Task: estimate the r2SCAN meta-GGA result for In replacing Cd (site 2 of 5) in Cd5S5TeZn [Cm, monoclinic] (x_In = 6.67%) (remark: doubtful: the k-mesh, or the interpolation on it, may be too coarse).
Answer: average bond length at the dopant site (4 nearest neighbors) 2.660 Å

Q: What does HSE06 hybrid DFT give for Mo substituting for Ga in Ga2S2Te [I41md] (1 in 16) (remark: doubtful: the run may have ended in a false, metastable or unconverged electronic or spin state)?
A: The average bond length at the dopant site (4 nearest neighbors) is 2.410 Å.

Q: What does r2SCAN meta-GGA give for In substituting for Cu in Cu2ZnSiSe4 [Pmn21] (1 in 8) (remark: doubtful: a label or description may not fit the structure that was computed)?
A: The average bond length at the dopant site (4 nearest neighbors) is 2.776 Å.

Q: What does r2SCAN meta-GGA give for Na replacing Si in zircon (ZrSiO4) (1 out of 6)?
A: The average bond length at the dopant site (4 nearest neighbors) is 2.190 Å and the ΔV_atom/V_atom is 3.534 %.

Task: estimate the r2SCAN+D3(BJ) result for Sb substituting for Sn (site 3 of 5) in CdSn5O6 [P1] (1 in 15).
Answer: average bond length at the dopant site (4 nearest neighbors) 2.093 Å

Task: estimate the HSE06 hybrid DFT result for Au replacing Si in thortveitite-type yttrium pyrosilicate (1 out of 6).
Answer: average bond length at the dopant site (4 nearest neighbors) 1.992 Å and ΔV_atom/V_atom 3.322 %

Q: What does r2SCAN meta-GGA give for Bi replacing Ag in chalcopyrite silver aluminium selenide (1 out of 8) (remark: doubtful: the cells may differ in a second way, such as a distortion that only some of them made, so their differences needn't come from the stated change)?
A: The average bond length at the dopant site (4 nearest neighbors) is 2.848 Å.

Q: What does r2SCAN meta-GGA give for Co replacing Ni in zirconium nickel indium selenide ZrNiInSe3 [Cmcm, orthorhombic] (1 out of 6) (remark: doubtful)?
A: The average bond length at the dopant site (4 nearest neighbors) is 2.384 Å.

Task: estimate the r2SCAN meta-GGA result for Ga replacing B (4-fold site) in vanadium boride VB3 [C2/m, monoclinic] (1 out of 18) (remark: doubtful).
Answer: average bond length at the dopant site (4 nearest neighbors) 2.052 Å

Task: estimate the r2SCAN meta-GGA result for Mg replacing vanadium in palmierite-type strontium orthovanadate (1 out of 4) (remark: doubtful: the cell's symmetry or starting geometry may have kept it from a lower structure).
Answer: average bond length at the dopant site (4 nearest neighbors) 1.932 Å

Q: What does r2SCAN meta-GGA give for Au replacing P in silver tetrathiophosphate [Pmn2_1, orthorhombic] (1 out of 4)?
A: The average bond length at the dopant site (4 nearest neighbors) is 2.386 Å and the ΔV_atom/V_atom is -0.536 %.

Task: estimate the HSE06 hybrid DFT result for As replacing B in copper(I) tetracyanoborate [P-43m, cubic] (1 out of 4).
Answer: average bond length at the dopant site (4 nearest neighbors) 2.026 Å and ΔV_atom/V_atom 3.268 %

Task: estimate the r2SCAN meta-GGA result for Ge replacing As (site 2 of 2) in As3Be2PSi2 [C2, monoclinic] (1 out of 24) (remark: doubtful: the k-mesh, or the interpolation on it, may be too coarse).
Answer: average bond length at the dopant site (4 nearest neighbors) 2.299 Å

Q: What does r2SCAN meta-GGA give for Nb replacing Sn in chalcopyrite-type zinc tin antimonide (1 out of 8)?
A: The average bond length at the dopant site (4 nearest neighbors) is 2.730 Å and the ΔV_atom/V_atom is -0.545 %.

Task: estimate the r2SCAN meta-GGA result for Sn replacing In in sodium silver indium telluride NaAgIn2Te4 [I-42m, tetragonal] (1 out of 10) (remark: doubtful: the k-mesh, or the interpolation on it, may be too coarse).
Answer: average bond length at the dopant site (4 nearest neighbors) 2.896 Å

Q: What does r2SCAN meta-GGA give for Sn replacing Si (site 1 of 2) in silicon dioxide [P2_12_12_1, orthorhombic] (x_Sn = 12.5%)?
A: The average bond length at the dopant site (4 nearest neighbors) is 1.932 Å and the ΔV_atom/V_atom is 4.963 %.

Task: estimate the HSE06 hybrid DFT result for Zr substituting for V (site 2 of 2) in SrTa2V2O11 [Cm] (1 in 4).
Answer: average bond length at the dopant site (4 nearest neighbors) 1.982 Å and ΔV_atom/V_atom 1.813 %

Q: What does r2SCAN meta-GGA give for vanadium replacing Cd in wurtzite cadmium telluride (1 out of 18) (remark: doubtful: the run may have ended in a false, metastable or unconverged electronic or spin state)?
A: The average bond length at the dopant site (4 nearest neighbors) is 2.741 Å.

Q: What does r2SCAN meta-GGA give for N substituting for O in MgCoO3 [R-3] (1 in 24) (remark: doubtful: the result may have an error that comes from the set-up or the analysis)?
A: The average bond length at the dopant site (4 nearest neighbors) is 1.995 Å.

Task: estimate the r2SCAN meta-GGA result for Cd replacing Ag in potassium silver zirconium selenide KAg3ZrSe4 [P-43m, cubic] (x_Cd = 16.7%).
Answer: average bond length at the dopant site (4 nearest neighbors) 2.786 Å and ΔV_atom/V_atom 2.299 %

Task: estimate the r2SCAN meta-GGA result for Sn replacing In (site 1 of 3) in indium gallium phosphide In7GaP8 [Fmm2, orthorhombic] (1 out of 14) (remark: doubtful: the k-mesh, or the interpolation on it, may be too coarse).
Answer: average bond length at the dopant site (4 nearest neighbors) 2.581 Å

Task: estimate the HSE06 hybrid DFT result for Te replacing Ge (site 2 of 2) in germanium(IV) sulfide [Fdd2, orthorhombic] (1 out of 12).
Answer: average bond length at the dopant site (4 nearest neighbors) 2.483 Å and ΔV_atom/V_atom 8.201 %

Task: estimate the r2SCAN meta-GGA result for Ge replacing As (site 5 of 6) in As6Ga4In3P [Cm, monoclinic] (x_Ge = 16.7%) (remark: doubtful: the k-mesh, or the interpolation on it, may be too coarse).
Answer: average bond length at the dopant site (4 nearest neighbors) 2.571 Å

Task: estimate the r2SCAN meta-GGA result for F replacing N (site 2 of 2) in Al8C3N4 [R-3m, rhombohedral] (1 out of 12) (remark: doubtful: the result may have an error that comes from the set-up or the analysis).
Answer: average bond length at the dopant site (4 nearest neighbors) 2.167 Å

Q: What does r2SCAN meta-GGA give for Bi substituting for In in In3Te4 [P-43m] (1 in 12)?
A: The average bond length at the dopant site (4 nearest neighbors) is 3.113 Å and the ΔV_atom/V_atom is -1.479 %.

Task: estimate the HSE06 hybrid DFT result for Na replacing Si (site 3 of 3) in HP2-silicon disulfide [P2_1/c, monoclinic] (1 out of 12).
Answer: average bond length at the dopant site (4 nearest neighbors) 2.995 Å and ΔV_atom/V_atom 13.68 %

Q: What does r2SCAN meta-GGA give for Hg replacing Zn (site 1 of 3) in Sr-Pd-Ag-Zn compound Sr2PdAg3Zn4 [P-4m2, tetragonal] (x_Hg = 12.5%) (remark: doubtful: a reported test of magnetic order or of stability may not show what is said of it)?
A: The average bond length at the dopant site (4 nearest neighbors) is 2.801 Å.

Q: What does r2SCAN meta-GGA give for Mn replacing As (4-fold site) in As4Cd2Ge [Pnma, orthorhombic] (1 out of 16)?
A: The average bond length at the dopant site (4 nearest neighbors) is 2.615 Å and the ΔV_atom/V_atom is -2.429 %.

Task: estimate the r2SCAN+rVV10 result for Cd replacing Al in Al2B5N7 [Cm, monoclinic] (1 out of 6).
Answer: average bond length at the dopant site (4 nearest neighbors) 2.217 Å and ΔV_atom/V_atom 0.204 %

Q: What does r2SCAN meta-GGA give for Cd substituting for Au in Au3TaSe4 [P-43m] (1 in 12)?
A: The average bond length at the dopant site (4 nearest neighbors) is 2.656 Å and the ΔV_atom/V_atom is 2.438 %.

Task: estimate the r2SCAN meta-GGA result for Bi replacing Zn in lanthanum indium zinc telluride LaInZnTe3 [Cmcm, orthorhombic] (1 out of 6).
Answer: average bond length at the dopant site (4 nearest neighbors) 3.174 Å and ΔV_atom/V_atom -0.031 %

Q: What does r2SCAN meta-GGA give for Mo replacing Pt in platinum monosulfide [P4_2/mmc, tetragonal] (x_Mo = 5%) (remark: doubtful: the cells may differ in a second way, such as a distortion that only some of them made, so their differences needn't come from the stated change)?
A: The average bond length at the dopant site (4 nearest neighbors) is 2.387 Å and the ΔV_atom/V_atom is -0.193 %.